DFT results

Sb3GaN2As2 in Amm2 (on the lattice of In3GaN2As2) was studied in r2SCAN+rVV10, where its DOS near E<sub>F</sub> (about ±0.2 eV) equals 0.401 states/eV per atom.
IrIn2 in C2/m (+3% biaxial strain in the (001) plane) was studied in DFT-PBEsol (remark: without LO-TO splitting), where its highest Γ-point phonon frequency equals 174 cm⁻¹.
Ga<sub>4</sub>CdAs<sub>4</sub>S in R3m was studied in DFT (r2SCAN), where its lowest optical-branch frequency at the BZ center (negative for an imaginary mode) equals 38.59 cm⁻¹, its average lattice thermal conductivity at 300 K equals 16.06 W m⁻¹ K⁻¹, its phonon thermal conductivity κ<sub>ph</sub> in the plane normal to c at 300 K equals 19.53 W m⁻¹ K⁻¹ and its κ<sub>l</sub>,avg (300 K, no isotope scattering) equals 16.45 W m⁻¹ K⁻¹.
HgMgTeSe in Cm was studied in DFT-PBEsol, where its V/N equals 30.4 Å³ per atom.
Within DFT-PBEsol, Nb<sub>6</sub>C<sub>3</sub>N<sub>2</sub> in C2/m is found to have a θ<sub>D</sub> from elastic constants of 648.1 K.
NiNb2O6 in C2/m was studied in PBEsol+DMFT, where its theoretical electronic band gap equals 3.47 eV. Experiment gives NiNb2O6 (columbite-type orthorhombic, Pbcn) a band gap of 2.2 eV.
SnAl<sub>2</sub>MgO<sub>6</sub> in R3 (+1% (0001) biaxial strain) was studied in hybrid DFT (HSE06), where its theoretical min. direct gap equals 5.082 eV.
Within WC, ScAuF4 in P4/mmm is found to have a theoretical min. direct gap of 0.936 eV.
Within hybrid DFT (HSE06), CoLuSi in P4/nmm is found to have a V/N of 16.4 Å³ per atom.
Al<sub>2</sub>RuTi in F-43m was studied in DFT (r2SCAN), where its heat of formation equals -0.64 eV/atom.
PdRb<sub>2</sub>ClF<sub>2</sub>Br in Amm2 was studied in DFT (r2SCAN), where its heat of formation equals -1.96 eV/atom.
phosphorus pentafluoride in P6<sub>3</sub>/mmc (under 1 GPa pressure) was studied in HSE06+D3, where its theoretical min. direct gap equals 10.11 eV.
Within DFT (LDA), CsNa2Bi in Pmmn is found to have a heat of formation of -0.43 eV/atom.
MoSrF<sub>6</sub> in P312 (under biaxial strain of +1.6% in the (11-20) plane, other dimensions fixed) was studied in PET-OMat-S (machine-learned potential), where its strain energy equals 1.948 meV per atom and its mean biaxial stress (tension positive) equals 1.048 GPa.
Within AM05, HgCd<sub>3</sub>Te<sub>4</sub> in R3m is found to have a lowest optical-branch frequency at the BZ center (negative for an imaginary mode) of 23.34 cm⁻¹.
Within rVV10, Ge<sub>2</sub>TiNbO<sub>6</sub> in R3 is found to have a V/N of 14.5 Å³ per atom.